First-principles data

- trigonal ScInGa2O6 in P-3m1: DFT-PBEsol (remark: without LO-TO splitting) highest zone-center phonon frequency 668 cm-1
- orthorhombic ordered NiGe0.5Si0.5 in Pmm2: DFT (LDA) (remark: without LO-TO splitting) highest zone-center phonon frequency 383 cm-1
- tetragonal RuNiCu3 in I4mm: MACE-MPA-0 (machine-learned potential) (remark: without LO-TO splitting) highest zone-center phonon frequency 241 cm-1
- monoclinic Fe2Ni3 in C2/m: PET-OMat-S (machine-learned potential) (remark: without LO-TO splitting) highest zone-center phonon frequency 283 cm-1
- monoclinic ordered In0.2Ga0.8P0.2Sb0.8 in Cm: SevenNet-0 (machine-learned potential) (remark: without LO-TO splitting) highest zone-center phonon frequency 298 cm-1
- HfNbC2 in P-6m2: PET-MAD-S 1.6 (machine-learned potential) (remark: without LO-TO splitting) highest zone-center phonon frequency 680 cm-1
- hexagonal Hf2N2S in P63/mmc: PET-OMAD-S (machine-learned potential) (remark: without LO-TO splitting) highest zone-center phonon frequency 618 cm-1
- Bh CoPt in P-6m2: DFT-PBEsol (remark: without LO-TO splitting) highest zone-center phonon frequency 258 cm-1
- monoclinic AlB3N2P2 in Cm: PET-OMAD-S+D3(BJ) (machine-learned potential) (remark: without LO-TO splitting) highest zone-center phonon frequency 1338 cm-1
- tetragonal Th2Cu in I4/mcm: DFT-PBEsol (remark: without LO-TO splitting) highest zone-center phonon frequency 146 cm-1
- trigonal Cd2HgSeTe2 in P3m1: PET-MAD-S 1.6 (machine-learned potential) (remark: without LO-TO splitting) highest zone-center phonon frequency 171 cm-1
- orthorhombic Ti3CN2 in Cmmm: DFT-PBEsol (remark: without LO-TO splitting) highest zone-center phonon frequency 650 cm-1
- rhombohedral VCoNiSi3 in R3m: DFT-PBEsol (remark: without LO-TO splitting) highest zone-center phonon frequency 384 cm-1
- orthorhombic MoPtNi in Imm2: PET-OMat-S (machine-learned potential) (remark: without LO-TO splitting) highest zone-center phonon frequency 214 cm-1
- PdNiGeSi in Pmn21: PET-OMat-S (machine-learned potential) (remark: without LO-TO splitting) highest zone-center phonon frequency 327 cm-1
- orthorhombic WMo2Si6 in C222: DFT-PBEsol (remark: without LO-TO splitting) highest zone-center phonon frequency 421 cm-1
- monoclinic Mn2AlSb in P21: SevenNet-0 (machine-learned potential) (remark: without LO-TO splitting) highest zone-center phonon frequency 351 cm-1
- PdNiSi in Amm2: SevenNet-0 (machine-learned potential) (remark: doubtful: it relaxed to a cell whose proportions differ from the given one's by over 8%; without LO-TO splitting) highest zone-center phonon frequency 418 cm-1
- orthorhombic AuCuSn8 in C222: MACE-MPA-0 (machine-learned potential) (remark: without LO-TO splitting) highest zone-center phonon frequency 130 cm-1
- Li4AgCl5 in I4/mmm: PET-MAD-S 1.6 (machine-learned potential) (remark: without LO-TO splitting) highest zone-center phonon frequency 354 cm-1
- rhombohedral ordered In0.8Ga0.2Sb in R3m: PET-OMAD-S (machine-learned potential) (remark: without LO-TO splitting) highest zone-center phonon frequency 201 cm-1
- hexagonal AuCuSn2 in P-6m2: PET-OMat-S (machine-learned potential) (remark: without LO-TO splitting) highest zone-center phonon frequency 220 cm-1
- orthorhombic In3PSb2 in Imm2: SevenNet-0 (machine-learned potential) (remark: without LO-TO splitting) highest zone-center phonon frequency 276 cm-1
- rhombohedral Zn2PI in R3m: PBE+D3(BJ) (remark: without LO-TO splitting) highest zone-center phonon frequency 351 cm-1
- monoclinic Ni2Cu5 in C2/m: MACE-MPA-0 (machine-learned potential) (remark: without LO-TO splitting) highest zone-center phonon frequency 242 cm-1
- orthorhombic Pb3S2Se in Immm: PET-OMAD-S (machine-learned potential) (remark: without LO-TO splitting) highest zone-center phonon frequency 192 cm-1
- trigonal CdMnTe2 in P-3m1: PET-OMat-S (machine-learned potential) (remark: without LO-TO splitting) highest zone-center phonon frequency 143 cm-1
- orthorhombic CoPtSi2 in Pmc21: PET-OMat-S (machine-learned potential) (remark: without LO-TO splitting) highest zone-center phonon frequency 408 cm-1
- rhombohedral ordered Cd0.2Hg0.2Zn0.6S in R3m: SevenNet-0 (machine-learned potential) (remark: without LO-TO splitting) highest zone-center phonon frequency 303 cm-1
- monoclinic GdGaO3 (gadolinium orthogallate) in C2/m: DFT-PBEsol (remark: without LO-TO splitting) highest zone-center phonon frequency 648 cm-1
- trigonal Au3AgIn in P3m1: DFT-PBE (remark: without LO-TO splitting) highest zone-center phonon frequency 141 cm-1
- hexagonal FePd (iron palladium) in P63/mmc: SevenNet-0 (machine-learned potential) (remark: without LO-TO splitting) highest zone-center phonon frequency 236 cm-1